DFT results

When tetragonal AuIn₄Rh(101) (space group #123) (11.1 Å thick layer) is calculated with GGA-PBEsol, the surface energy is 0.8 J/m2.

We ran PET-OMat-S (machine-learned potential) on the (010) surface plane of orthorhombic iridium tetrafluoride (IrF₄) (space group #43) (16.7 Å thick layer) and found that its surface energy is 0.6 J/m2.

We ran MACE-MPA-0 (machine-learned potential) on the (11-20) surface of ScBN2 (space group P3m1) (6.1 Å film) and found that its surface energy is -0.5 J/m2.

We ran r²SCAN on orthorhombic Ca₂CdPt₂(010) (space group #71) (5.8 Å thick layer) and found that its surface energy is 1.1 J/m2.

When cubic H₆RuSr₂(110) (space group #225) (5.3 Å thick layer) is calculated with LDA, the surface energy is 0.9 J/m2.

We ran PBEsol+D3 on orthorhombic Au₂S₄SnSr(010) (space group #23) (19.0 Å thick layer) (remark: doubtful: it includes the strain energy of another functional's geometry) and found that its surface energy is 0.7 J/m2.

We ran HSE on triclinic As₂CuMn₂O₈(001) (space group #2) (18.5 Å thick layer) (remark: doubtful: it includes the strain energy of another functional's geometry) and found that its surface energy is 0.3 J/m2.

When the (100) surface of Pd3Se2 (space group Cmcm) (5.4 Å film) is calculated with LDA (remark: doubtful: it includes the strain energy of another functional's geometry), the surface energy is 0.8 J/m2.

When orthorhombic CsGaHg₂Te₄(001) (space group #23) (9.4 Å thick layer) is calculated with rMS-RPBEl (remark: doubtful: it includes the strain energy of another functional's geometry), the surface energy is 0.0 J/m2.

We ran optB88-vdW on monoclinic AsRuTe(001) (space group #14) (5.9 Å thick layer) (remark: doubtful: it includes the strain energy of another functional's geometry) and found that its surface energy is 1.1 J/m2.

When tetragonal Fe₄MnNi₄Pt(110) (space group #99) (7.2 Å thick layer) is calculated with r²SCAN, the surface energy is 2.2 J/m2.

We ran r²SCAN on the (100) surface of ErCo2Si2 (space group I4/mmm) (3.8 Å film) (remark: doubtful: it includes the strain energy of another functional's geometry) and found that its surface energy is 1.9 J/m2.

We ran r²SCAN on the (001) surface plane of tetragonal beryllium diphosphide (BeP₂) (space group #92) (8.5 Å thick layer) and found that its surface energy is 0.8 J/m2.

When monoclinic Co₂NbTa(010) (space group #11) (5.9 Å thick layer) is calculated with GGA-PBEsol, the surface energy is 2.9 J/m2.

When tetragonal NiPdSn₄(101) (space group #123) (3.7 Å thick layer) is calculated with HISS (remark: doubtful: it includes the strain energy of another functional's geometry), the surface energy is 0.7 J/m2.

When hexagonal Pt₂Te(101̄0) (space group #194) (13.5 Å thick layer) is calculated with PET-OMat-S (machine-learned potential), the surface energy is 1.2 J/m2.